## Mg3Zn2In (space group P4/mmm), (110) surface, 9.2 Å film
hybrid DFT (HSE06) results
WF: 3.78 eV

## AgMnSe2(11-20) slab (space group R3m), 5.5 Å film
DFT (LDA) results
remark: not the ground state
WF: 5.07 eV

## Zr5C2N3 (space group I4/mmm), (110) surface, 9.2 Å film
r²SCAN+rVV10 results
WF: 2.63 eV

## Ag2CuSbSe4 (space group I-42m), (100) surface, 8.6 Å film
HISS results
WF: 5.46 eV

## Pt3Sn4(001) slab (space group C2/m), 10.8 Å film
DFT (r2SCAN) results
WF: 4.59 eV

## CaMg2Cu4, (100) thin film, about 8 Å thick (on the ordered crystal's own axes), with Au for the outermost Cu
hybrid DFT (HSE06) results
WF: 4.15 eV

## InAuNiSn(010) slab (space group C2/m), 10.3 Å film
hybrid DFT (HSE06) results
WF: 4.50 eV

## Rh2CuAl(110) slab (space group Fm-3m), 4.2 Å film
r²SCAN+D3(BJ) results
WF: 4.88 eV

## Y3GeTe2(100) slab (space group Immm), 6.3 Å film
DFT (r2SCAN) results
WF: 3.33 eV

## MnNb2S6, neutral Nb vacancy defect (Vac(Nb)) in a sheet, 27-atom cell
DFT (r2SCAN) results
remark: not the ground state
WF: 5.71 eV

## SrRuGa, (101) film, about 8 Å thick (on the ordered crystal's own axes), with Al for the outermost Ga
MS-PBEl results
WF: 3.58 eV

## Nb2Mo2CN3 (space group P2/m), (110) surface, 7.6 Å film
hybrid DFT (HSE06) results
WF: 3.60 eV

## Mn6Co5Ga (space group Cmmm), (010) surface, 18.1 Å film
hybrid DFT (HSE06) results
WF: 4.05 eV

## Y5Ag (space group P4/mmm), (110) surface, 5.0 Å film
r²SCAN+D3(BJ)+SOC results
WF: 2.76 eV

## Ba3Sr(001) slab (space group Cmcm), 13.7 Å film
DFT-PBEsol results
WF: 2.51 eV

## Y3PTe2(10-10) slab (space group P-3m1), 3.6 Å film
r²SCAN+SOC results
WF: 4.06 eV

## CoPt2Cu, (110) film, about 8 Å thick, with Ir for the outermost Co
DFT-PBEsol results
WF: 5.47 eV

## RhAuIn4, (101) thin film, about 7 Å thick ({111} on the underlying cubic axes), with Ga for the outermost In
hybrid DFT (HSE06) results
WF: 4.14 eV

## BaSrPd2P2 (space group P-3m1), (11-20) surface, 8.3 Å film
WC results
WF: 3.04 eV

## La3RhNi2Sn3, (10-10) film, about 13 Å thick (on the ordered crystal's own axes)
DFT (r2SCAN) results
WF: 2.69 eV

## ScPtPdIn(110) slab (space group F-43m), 4.6 Å film
BLYP results
WF: 3.34 eV

## InGa4Bi, (11-20) thin film, about 7 Å thick, with Sn for the outermost Ga
DFT (LDA) results
WF: 3.99 eV

## Sr2AgAl(010) slab (space group P2_1/m), 4.7 Å film
HSE12s results
WF: 2.66 eV

## D023 MgAg3(100) slab, 10.2 Å film
r²SCAN+rVV10 results
WF: 4.09 eV